Simulation summary

Si: silicon with 1 C, 1 F and 1 H added, and 3 Si removed, in charge state −1, structure c1e976 by PBEsol => E − E_start -0.68 eV